At the r2SCAN ΔSCF on r2SCAN+rVV10 geometries level, a surface Si atom (bonded to Si and 4 Ti, and to Sn of the adsorbate; level with the adsorbate-free surface's top heavy atom; one of 2 alike) beside reacted SnCl4 (split into Cl2Sn (on Si and Ti) and 2 × Cl (on Ti)) on bare C54-TiSi2(001) (coverage 0.64 per nm²) (remark: its lab check passed, but had no case like this; the thin slab distorts; the surface is metastable, as it has a lower form; other products may be lower) shows a Si 2p3/2 core-level binding energy (CLBE, Fermi-level reference, aligned to one measured peak) of 99.20 eV, a Si 2p3/2 relative binding energy (substrate line set to zero) of 0.23 eV, a Si 2p3/2 core-level shift excluding final-state screening, relative to the same line of the substrate of 0.35 eV and a final-state component of the Si 2p3/2 CLS (referenced to the substrate line) of -0.12 eV.

At the r2SCAN+rVV10 level, BaZrO3 perovskite with 2 N on O sites and 1 oxygen vacancy per 8 f.u. (most stable of the arrangements considered, mechanically free, symmetry Pm, pseudocubic a, b, c from shortest to longest) (remark: this method missed its lab check; functionals disagree on whether it's polar) shows a soft-mode frequency (E ∥ a) of 131 cm⁻¹, a b-axis soft-mode frequency of 209 cm⁻¹, a soft phonon frequency for polarization along c of 103 cm⁻¹, a soft-mode fraction of the ionic dielectric tensor component ε_ion,aa of 0.17, a Δε_soft/ε_ion along b of 0.19 and a soft-mode share of the c-axis lattice permittivity of 0.33.

According to r2SCAN meta-GGA, a vacancy of Zn in zinc-blende ZnSe [F-43m] (net spin 1 μB at charge +1 and 0 μB at charge 0) (remark: the same atoms are lower as another defect; the spin is unsure; one charge would lose its carrier to a band; depends on the cell's size) has a ΔQ in the one-dimensional configuration coordinate diagram (+1/0) of 1.44 amu^½ Å and a maximum displacement of any atom between the q = +1 and q = 0 geometries of 0.06 angstrom.

According to r2SCAN+rVV10, an individual Hf atom on the (10-10) surface of Ru (remark: this method missed its lab check on barriers; the slab's magnetism may be an artefact) has a minimum activation energy for surface diffusion by hopping of 0.100 eV and a hopping diffusion barrier E_hop along the next-easiest direction after the easiest of 1.397 eV.

At the r2SCAN on HSE06 geometries level, Cu on Zn's site next to S on O's site in wurtzite ZnO [P63mc] (charge +2, spin 1/2, about C1 symmetry, nucleus: O with 4 Zn at 1.97 to 2.00 Å, 2.87 Å from the atom with the most spin) shows a C_Q(¹⁷O) of -0.69 MHz and a N↑ − N↓ in the atom's Voronoi cell of 0.007 electrons.

According to HSE06-D3(BJ)//r2SCAN+rVV10, the reaction Pb(Me2amd)* + F* + H(Me2amd)(g) → Pb(Me2amd)2* + HF(g) (Me2amd = N,N'-dimethylacetamidinate) at a top Pb atom (originally bonded to 7 F) on β-PbF2(111) surface (1.35 nm² supercell) (remark: not checked against measurements; may include a rearrangement of the surface) has an energy of reaction for ligand uptake of 0.57 eV.

According to HSE06 hybrid DFT, an O vacancy with added 2 H near the interface of SiO2 on the polar faces of 4H-SiC (a-SiO2, 5.0 Å from interface 1 with the Si-terminated (0001) face of 4H-SiC) (remark: one site in one model; the passivant doesn't stay bonded at the defect; this method missed its lab check) has a Fermi-contact term A_iso for Si-29, atom of highest spin density, q = +1 of -818.4 MHz.

At the r2SCAN meta-GGA level, an O atom (bonded to 3 Ga; 3.63 Å from the defect) at interstitial H (charge -1; as a hydroxyl; nearest metals Ga at 2.4 Å, Zn at 2.5 Å, Zn at 2.7 Å, Ga at 3.2 Å and Ga at 3.2 Å) in amorphous gallium-zinc oxide (2:1 Ga:Zn) (remark: such values missed their lab check; a learned potential made the glass; metals trap two of the electrons) shows a ¹⁷O quadrupolar coupling constant C_Q of 6.00 MHz and a quadrupolar asymmetry parameter η_Q of 0.09.

At the ωB97M-V/SMD//B3LYP-D4 level, the first transition state in the aqueous oxidation of the Si-As bond of SiH2(OH)-AsH2 (a cluster model of arsenic-doped silicon) by H2O2 with F⁻ (3 further explicit waters, etchant at 1 mol/L, its parts already together, multistep oxidation; at this point: Si-F forms) shows a Si-As Wiberg bond order (bond to the leaving group) of 0.95, a net atomic charge of the silicon centre from intrinsic atomic orbitals of 0.98 e, a partial charge on the leaving arsenic from intrinsic atomic orbital analysis of -0.11 e and a WBI of the forming Si–F bond of 0.15.

According to r2SCAN+rVV10, the band of the C-C stretch of CH3 bonded to C (2 modes per cell) at the reacting site before the step ZnEt* → Zn* + Et* (earlier: ZnEt2 dissociates at its bond to Et) on adsorbate-free Ir(111) (1.0 nm² surface cell) (remark: such values missed their lab check in r2SCAN+rVV10; noisy force constants) has a lowest harmonic frequency in the band of 1003 cm⁻¹ and a harmonic frequency ω of the band's highest-frequency mode of 1022 cm⁻¹.

At the HSE06 (partly with r2SCAN force constants) + T-matrix and Boltzmann transport level, a Mo-for-In substitution in bixbyite In2O3 [Ia-3] (C2-symmetric In site, q = +2, 1 unpaired electron(s), no free-carrier scattering, 1×10²⁰ cm⁻³) (remark: the same calculation in r2SCAN missed its lab check on dopants that give free carriers; the defect's scattering is probably a little low; leaves out scattering by the defect's spin or reorientation) shows a loss of lattice thermal conductivity (LTC) at 300 K of 11 % and an added lattice thermal resistivity Δ(1/κ_L) at 300 K of 9.6 m K/kW.

According to HSE06-D3(BJ)//r2SCAN+rVV10, the reaction O-AlH2(NEtMe2)* + H2O → O-AlH(OH)(NEtMe2)* + H2 (co-reactant's ligand exchange; following O-H* + AlH3(NEtMe2) → O-AlH2(NEtMe2)* + H2; the grafted Al is bonded to one O of the surface) on α-cristobalite SiO2(101) with 4.9 single silanols per nm² (1.63 nm² cell) (remark: not checked against measurements) has a ΔE_ads of the pre-reaction complex (negative when bound) of -0.74 eV, a reaction energy with reactants and products at infinite separation of -1.42 eV, an energy of the adsorbed products relative to the separated reactants, prior to desorption of -1.51 eV and a desorption energy of the gaseous byproduct of 0.09 eV.

According to PBE0-D3(BJ)/SMD//B3LYP-D4, Si–O bond scission in Si(OH)2F-OSi(OH)3, a molecular model of SiO2, via acidic hydrolysis with H3O⁺ in water (1 explicit waters beyond the reactants, c(etchant) = 1 mol/L, associative) (remark: this method missed its lab check; with so few waters the barrier may be far off) has a Gibbs free energy of activation ΔG‡ at 25 °C for the greatest climb from the reactants or any previously reached minimum of 91.2 kJ mol⁻¹ and a per-bond log10 TST rate (rate in s⁻¹) for 1 M etchant at T = 25 °C of -3.2.

According to r2SCAN on HSE06 geometries, Si on Al's site next to a vacancy of Al in wurtzite AlN [P63mc] (charge -1, spin 1/2, about C1 symmetry, nucleus: Al with 4 N at 1.86 to 1.89 Å, 1.88 Å from the atom with the most spin) (remark: the isotropic part lacks core polarization) has an isotropic component of the aluminum-27 hyperfine interaction of -25.6 MHz and a ²⁷Al anisotropic hyperfine constant b (A∥ = a + 2b) of 1.14 MHz.

At the HSE06 on r2SCAN+rVV10 geometries level, monoclinic (P21/c) ZrO2 with Si on 3.12% of the cation sites and Ce on 3.12% of the cation sites (stress-free, one quasi-random Zr30SiCeO64 cell) (remark: not checked against measurements) shows a calculated E_gap (counting any defect levels) of 4.11 eV.

According to B3LYP-D4/C-PCM with no outer waters, [WO3(C6H4NO2)(OH)]²⁻ in aqueous solution (distorted octahedral, singlet, ligand bound by 1 carboxyl O and 1 ring N; ligand, in any protonation state: picolinate) has a W–O(carboxyl) bond length of 2.245 angstrom, a bond distance between the tungsten centre and the N donor in the ligand ring of 2.404 angstrom, a shortest W–O_oxo bond distance of 1.775 angstrom, a longest W–oxo bond length of 1.795 angstrom and a tungsten–hydroxide bond length of 2.069 angstrom.

According to DD-PBE0 on HSE06 geometries, a Be–O defect pair (Be_Si–O_i) in 4H-SiC (4H polytype, charge -1, spin 1/2, on the quasi-cubic site of Si, about Cs symmetry, nucleus: C with 3 Si at 1.85 to 1.87 Å and 1 Be at 1.92 Å, 3.06 Å from the atom with the most spin) has a ¹³C isotropic hyperfine parameter a_iso of 28.8 MHz, a dipolar part of the ¹³C hyperfine interaction, (A∥ − A_iso)/2 of 3.00 MHz and a N↑ − N↓ in the atom's Voronoi cell of 0.032 electrons.

At the r2SCAN+rVV10 level, a supported Co_2 cluster on bare IrO2(110) (energetically preferred 3D or upright adsorption geometry) (remark: the thin slab distorts) shows a minimum Co-Co interatomic distance in the cluster of 2.17 angstrom, a shortest interatomic distance to O in the surface of 1.88 angstrom, a cluster net charge from Bader analysis of 1.01 e, a sum of the Hirshfeld spin moments of the cluster atoms of 5.3 Bohr magnetons and a metal–support adhesion energy of the whole cluster, with the free cluster held in its adsorbed shape (positive if bound) of 3.86 eV.

At the RPBE//rev-vdW-DF2 level, the reaction Ni(tmeda)Cl2(g) + 1/3 (CH3)2NNH2(g) → Ni(s) + tmeda(g) + 2/3 HCN(g) + 2 HCl(g) (tmeda: tetramethylethylenediamine) (remark: this method missed its lab check, putting depositions too far uphill) shows a ΔE_el for the reaction of 1.15 eV, a Gibbs free energy change at 200 °C for gaseous reactants and products each at 1 bar of -0.98 eV, a Gibbs free energy change at 300 °C for gaseous reactants and products each at 1 bar of -1.34 eV and a Gibbs free energy change at 400 °C for gaseous reactants and products each at 1 bar of -1.71 eV.

According to DD-RSH-CAM, a Ti-for-Al substitution in yttrium aluminum garnet (Y3Al5O12) (substitutional site 16a, coordination number 6 with O ligands, mean bond length at the site 1.92 Å) (remark: a charge may not be stable; the carriers may be the host's own; this method missed its lab check) has a lower limit of the stable charge states of -2 e.

At the r2SCAN on HSE06 geometries level, an As–Mg defect pair (As_C–Mg_C) in diamond (C) (charge 0, spin 1/2, about C3v symmetry, nucleus: Mg with 9 C at 1.82 to 2.19 Å and 1 As at 2.19 Å, part of the defect, 2.19 Å from the atom with the most spin) (remark: the isotropic part lacks core polarization) shows an isotropic part of the ²⁵Mg hyperfine tensor of -34.1 MHz and a ²⁵Mg axial hyperfine parameter b (A∥ = a + 2b) of 0.04 MHz.

At the DD-PBE0 level, vacant O site in amorphous SnO2 (site-averaged value) (remark: a learned potential made the glass; not checked against measurements) shows a minimum single-hop barrier for vacancy migration, q = +2 of 0.79 eV.

According to rev-vdW-DF2, the band of the antisymmetric N-C stretch of CH3 bonded to N (one mode per cell) at the reacting site after the step SiMe3(NMe2) → SiMe3* + NMe2* on bare GaN(10-10) surface (1.0 nm² surface cell) (remark: the product may have lower forms) has a wave number (harmonic) of 1156 cm⁻¹.

At the PBEsol on HSE06 geometries level, Ba on Hf's site next to W on Hf's site in monoclinic HfO2 [P21/c] (charge -1, spin 1/2, about C1 symmetry, nucleus: Hf with 7 O at 2.06 to 2.19 Å, 3.24 Å from the atom with the most spin) shows a N↑ − N↓ in the atom's Voronoi cell of 0.006 electrons.

At the HSE06 on r2SCAN+rVV10 geometries level, cubic rocksalt (B1) AlN with strontium and hafnium substituting 12.5% and 12.5% of the cations, respectively (fully relaxed Al36Sr6Hf6N48 supercell, one special quasi-random structure) (remark: not checked against measurements) shows a valence band top measured from that of the wurtzite phase, using anion alignment of -0.57 eV and a ΔCBM vs. wurtzite, anion alignment of 0.21 eV.

At the LAK on r2SCAN geometries level, a Ga atom (bonded to 4 O at 1.80 to 1.91 Å) in a-In–Ga–Zn–O with cation ratio In:Ga:Zn = 1:4:1 (pristine structure from quench run 6) (remark: such values missed their lab check; a learned potential made the glass; the sign means little, as η is near 1) shows a ⁷¹Ga QCC (C_Q) of 21.5 MHz.

According to rev-vdW-DF2, Al(CH3)Cp adsorbed on Al/Cu-terminated θ-CuAl2(101) has a shortest Al–Cu bond length between adsorbate and surface of 2.31 angstrom, a nearest-neighbor distance from adsorbate Al to surface Al of 3.01 angstrom, a shortest C–Al bond length between adsorbate and surface of 2.37 angstrom, a max. Al-C bond length (adsorbate) of 2.50 angstrom and a length of the longest C-C bond within the adsorbed species of 1.44 angstrom.

According to RPBE on r2SCAN geometries, an added In atom in a-Ta40W35Si25 (atom relaxed after insertion at the largest voids, unweighted mean over sites) (remark: not checked against measurements; a learned potential made the glass; an estimate, as the glass settled further at some sites) has an incorporation energy with respect to bulk In of 2.28 eV.

At the r2SCAN with HSE06 band edges level, a Pd interstitial in ZrSiO4 [I41/amd] (at the chemical-potential limit giving the lowest formation energy, Δμ(Pd) = 0 eV (elemental reference)) (remark: a lower state may be missing; not checked against measurements) shows a defect formation energy at the valence band maximum (q = -4) of 29.07 eV and an E_form (E_F at midgap) of 5.06 eV.

At the HSE06 hybrid DFT level, a Sb-for-La substitution in A-type La2O3 (charge -1, spin 1/2, about Cs symmetry, nucleus: O with 3 La at 2.28 to 2.33 Å, 3.02 Å from the atom with the most spin) (remark: this charge is never the stable one) shows a Fermi contact hyperfine coupling a_iso of ¹⁷O of -15.4 MHz, an electron–nuclear dipolar coupling constant T for ¹⁷O (A∥ = A_iso + 2T) of -2.68 MHz, a N↑ − N↓ in the atom's Voronoi cell of 0.027 electrons, a spin-up minus spin-down s occupation in the atom's PAW sphere of 0.002 electrons and an integrated p spin density inside the atomic PAW sphere of 0.013 electrons.

According to PBE0-D3(BJ)/SMD//B3LYP-D4 with no outer waters, the aqueous conversion of [TiF2(OH)3(H2O)]²⁻ (octahedral, doublet) to [TiF2(OH)3]²⁻ (trigonal bipyramidal, doublet) (mass-balanced with liquid-phase water) (remark: not checked against measurements) has a standard Gibbs free energy change at 25 °C of -22.9 kJ mol⁻¹.

According to r2SCAN meta-GGA, the recoil ejection of AlF from the surface of fluorinated α-Al2O3(0001), with 15.3 bridging F per nm², then modified (O replaced by 2 F: 0.7 per nm²) (1.37 nm² cell, 0 K, initial velocity along the outward normal given to the whole AlF unit, which is anchored by 3 Al-F bonds and whose Al sits 1.63 Å below the top atom) (remark: not checked against measurements) has an unrelaxed removal energy of neutral AlF (all atoms fixed) of 13.19 eV.